First-principles data

When the (Hf$_\text{La}$–Sr$_\text{La}$) defect complex in A-type La$_{2}$O$_{3}$ (charge +1, spin 1/2, about C1 symmetry, nucleus: La with 7 O at 2.33 to 2.75 Å, 2.66 Å from the atom with the most spin) is calculated with HSE06 (remark: a lower, rearranged state exists; the isotropic part lacks core polarization), the eigenvalue of the ¹³⁹La hyperfine interaction tensor with the smallest absolute value is -10.3 MHz, the intermediate-magnitude principal value of the HFC tensor A(¹³⁹La) is -10.4 MHz and the largest-magnitude principal value of the ¹³⁹La hyperfine tensor is 42.2 MHz.
When the (La$_\text{Hf}$–H$_\text{i}$) defect complex in ordered Hf$_{0.5}$Zr$_{0.5}$O$_{2}$ (Pc, no. 7) (polar orthorhombic phase, Hf and Zr in alternate (001) planes, charge +1, spin 1/2, about C1 symmetry, nucleus: La with 8 O at 2.30 to 2.94 Å and 1 H at 2.92 Å, part of the defect, 2.31 Å from the atom with the most spin) is calculated with HSE06 (remark: a lower, rearranged state exists; the isotropic part lacks core polarization), the eigenvalue of the ¹³⁹La hyperfine interaction tensor with the smallest absolute value is 78.3 MHz, the intermediate-magnitude principal value of the HFC tensor A(¹³⁹La) is 79.0 MHz and the largest-magnitude principal value of the ¹³⁹La hyperfine tensor is 224 MHz.
When the (La$_\text{Hf}$–Li$_\text{i}$) defect complex in monoclinic HfO$_{2}$ (charge +2, spin 1, about C1 symmetry, nucleus: La with 7 O at 2.29 to 2.44 Å, part of the defect, 2.38 Å from the atom with the most spin) is calculated with HSE06 (remark: the isotropic part lacks core polarization), the eigenvalue of the ¹³⁹La hyperfine interaction tensor with the smallest absolute value is 56.3 MHz, the intermediate-magnitude principal value of the HFC tensor A(¹³⁹La) is 94.7 MHz and the largest-magnitude principal value of the ¹³⁹La hyperfine tensor is 117 MHz.